First-principles data

Calculations on LaGeNbO₆ in No. 163 with TM yield a ΔE_f of -2.7 eV/atom.